DFT results

orthorhombic PbSnO2S (space group #38)
functional: PBE
volume: 17.6 Å³/atom

tetragonal LaLuAl2O6 (space group #121), -1.5% biaxial strain in the (001) plane
functional: PBE
volume: 10.4 Å³/atom

hexagonal TaNbC2 (space group #187)
functional: SevenNet-l3i5 (machine-learned potential)
volume: 13.3 Å³/atom

NbMoSe2Te2 (space group P-6m2), at 1.5 GPa
functional: PBE+D3(BJ)
volume: 21.7 Å³/atom